amorphous InGaZnO4 of low density (4.75 g/cm³), In atom (neighbours O at 2.07, 2.09, 2.12, 2.17 and 2.28 Å; nearest metal Zn at 3.08 Å; 7.76 Å from the defect) at an O vacancy (charge +1; the missing O was bonded to 2 In, 1 Ga and 1 Zn; nearest metals Ga at 1.9 Å, Zn at 2.4 Å, In at 2.7 Å, In at 2.8 Å and Zn at 3.4 Å); HSE06 on r2SCAN geometries (remark: not checked against measurements; a learned potential made the glass; this method's Ga and In couplings were 30 to 70% too small in two measured radicals; the isotropic part lacks core polarization; this form is never the stable one in HSE06); ¹¹⁵In hyperfine tensor average (Axx + Ayy + Azz)/3 59.5 MHz; ¹¹⁵In hyperfine coupling tensor principal component (smallest in magnitude) 58.7 MHz; principal value of A(¹¹⁵In) with the second-largest magnitude 58.9 MHz; ¹¹⁵In A-tensor principal value (largest by absolute value) 61.0 MHz